tetragonal Pb2SnS2Se (I4/mmm), (001) plane strained biaxially by +0.75% by PBEsol => average volume per atom 26.2 Å3/atom
AlB2-type VB2 (P6/mmm) by PBE => resistivity–mean free path product in the basal plane 7.620 10⁻¹⁶ Ω m², (ρλ)_c 6.418 10⁻¹⁶ Ω m²
tetragonal B2NP (I-42d), (110) plane strained biaxially by +0.5% by GLLB-SC (remark: doubtful) => electron effective mass 0.36 m_e
rock salt LaS (Fm-3m) by PBEsol => density of electronic states g(E) within roughly 0.2 eV on either side of the Fermi level 0.549 states/eV per atom, average electron speed at the Fermi level 7.191 10⁵ m/s, G_Hill 43.87 GPa, Hill-averaged Young's modulus 113.2 GPa, elastic stiffness coefficient c11 220.5 GPa, elastic stiffness coefficient c12 25.10 GPa